Calculated properties

Formula; Space group; Case; Method; Remark; Result
NbMoO2; Cmc21, #36; -; r²SCAN; -; cell volume per atom 12.8 A^3/atom
Al2Sn2O5; P21, #4; -; r2SCAN+rVV10; -; "crystal density 5.34 g/cm3; energy relative to the most stable decomposition products 39 meV atom⁻¹; cohesive energy per atom 5.67 eV per atom"
SrW5Ge3; Pmma, #51; -; r²SCAN; -; cell volume per atom 18.8 A^3/atom
FePdSb2; P-3m1, #164; -; r2SCAN+rVV10; -; cell volume per atom 19.7 A^3/atom
bismuth nickelate; R3, #146; -; HSE; the magnetic order is undecided; total magnetic moment per atom 0.00 Bohr magnetons per atom
Li2GaMoO4; P2/c, #13; -; r2SCAN+U; -; "shear modulus of elasticity 66 GPa; E 167 GPa"
Tl3Mg2OsO9; P-3c1, #165; -; HSE; -; cell volume per atom 11.8 A^3/atom
W4Si3; P4/nmm, #129; -; r²SCAN; -; ΔE_f -0.20 eV per atom
Zn3MnVN4; Cm, #8; -; r²SCAN; -; calculated energy band gap 0.00 eV
Cs2CaTe2; Ibam, #72; -; r²SCAN; -; cell volume per atom 50.7 A^3/atom
FeSc2Te4; P2/m; -; r2SCAN+rVV10; -; ΔE_f -1.02 eV per atom
Ba2RuO3N; Immm; -; r²SCAN; -; bulk modulus B 127 GPa
MnCd; Pm-3m, #221; -; r2SCAN, by a search for non-collinear orders; -; net moment μ_net with unconstrained spin directions 2.62 μB per formula unit
CsAgBr2; Cmcm, #63; (001) facet; r²SCAN; -; surface energy σ 0.15 J m⁻²
BaV6O16; Cm, #8; -; r2SCAN+U; -; cell volume per atom 18.0 A^3/atom
MnRhAl2; I4/mmm, #139; -; GGA-PBEsol; -; "shear modulus of elasticity 80 GPa; E 205 GPa"
Mn3Ir9B4; P-6m2; -; r²SCAN; -; "largest atomic magnetic moment 3.98 Bohr magnetons; saturation magnetisation μ_0M_s 0.00 T; abs((N_↑ − N_↓)/(N_↑ + N_↓)) at E_F 0.00 %; energy gain of the FM state over the most stable alternative spin configuration -128.2 meV per magnetic atom"
Mn4NiPt3; I4/mmm, #139; (101) facet; r²SCAN; -; surface energy σ 1.80 J m⁻²
Be2AlPN4; Pnma, #62; -; G0W0 with the Bethe-Salpeter equation (from r2SCAN); estimated for the indirect exciton, with the direct one at 7.14 eV; calculated optical band gap (G0W0-BSE) 7.04 eV
Mn2GeSe5; P-1, #2; -; r2SCAN+rVV10; -; calculated energy band gap 0.26 eV
HfGeS3; Pnma; -; HSE; -; calculated energy band gap 1.60 eV
ScNbFe2SiP; P4/nmm, #129; -; r²SCAN; -; "crystal density 5.96 g/cm3; energy relative to the most stable decomposition products 54 meV atom⁻¹; cohesive energy per atom 5.43 eV per atom; density of states at the Fermi level 0.35 per eV per atom"
Ba2LaF7; Immm, #71; -; PBE0; -; "calculated E_g (direct) 9.16 eV; crystal density 5.43 g/cm3; energy relative to the most stable decomposition products 32 meV atom⁻¹"
TlCuFe2Se4; P31, #144; -; HSEsol; -; "largest atomic magnetic moment 3.65 Bohr magnetons; saturation magnetisation μ_0M_s 0.00 T; energy gain of the FM state over the most stable alternative spin configuration -318 meV per magnetic atom"